- 4H-SiC, copper atom occupying a silicon lattice site, 4H polytype, charge 0, spin 3/2, on the hexagonal site of Si, about C3v symmetry, nucleus: C with 3 Si at 1.86 Å and 1 Cu at 2.02 Å, 2.02 Å from the atom with the most spin: r2SCAN on HSE06 geometries (remark: in a test radical the isotropic part was over 25% off the all-electron value) ¹³C isotropic hyperfine parameter a_iso 26.3 MHz, axial component b of the carbon-13 hyperfine tensor (A∥ = a + 2b) 10.7 MHz
- C [No. 227], vacancy-nitrogen pair (V_C–N_C), charge -2, spin 1/2, about Cs symmetry, nucleus: C with 3 C at 1.48 to 1.51 Å, with the most spin, mean of 2 alike: HSE06 ¹³C isotropic hyperfine parameter a_iso 227 MHz, axial component b of the carbon-13 hyperfine tensor (A∥ = a + 2b) 41.6 MHz, local spin population from Voronoi analysis 0.392 electrons, l = 0 projected spin population in the atom's PAW sphere 0.038 electrons, p contribution to the site's PAW-sphere spin magnetisation 0.232 electrons